First-principles data

Formula & Symmetry & Case & Theory & Work function Φ [eV] \\
\hline
Cu2 Ni1 Sn4 & C2/m, no. 12 & (010)-oriented surface, 10.3 Å thick film & vdW-DF2 & 4.34 \\
Co1 Ir3 & Imm2, no. 44 & (100)-oriented surface, 4.0 Å thick film & vdW-DF-C09 & 4.53 \\